{"formula": "fluorite-type PtIn2(111)/hexagonal ZnS(0001)A [4H polytype]", "xc": "r2SCAN+rVV10 with HSE06 band edges", "remark": "this method failed a lab check: a barrier's change between two metals on one substrate", "n-type Schottky barrier height [eV]": 1.65, "p-type Schottky barrier height [eV]": 1.80}